DFT results

compound	space group	functional	distance from tantalum to the furthest atom in its first coordination sphere [Å]
SrTaNO2	Pmc21	HSE06 hybrid DFT	2.236